Computed values

[HSE06 on r2SCAN geometries] InGaZnO4 (amorphous, quench rate = 270 K/ps), Ga atom (bonded to 4 O; 3.82 Å from the defect) at interstitial H (charge +1; as a hydroxyl; nearest metals Zn at 2.5 Å, Zn at 2.5 Å, In at 2.7 Å, Ga at 3.0 Å and Ga at 3.0 Å) (remark: such values missed their lab check; a learned potential made the glass): ⁷¹Ga QCC (C_Q) = 8.4 MHz